r2SCAN gives LaHfCo6B4 [Pmmm] a DOS(E_F) (with SOC) of 0.21 per eV per atom and a spin-orbit-corrected cohesive energy E_coh of 5.57 eV per atom.
r2SCAN predicts that Ta₆NbRu [#139] has a DOS(E_F) (with SOC) of 0.86 per eV per atom and a spin-orbit-corrected cohesive energy E_coh of 7.37 eV per atom.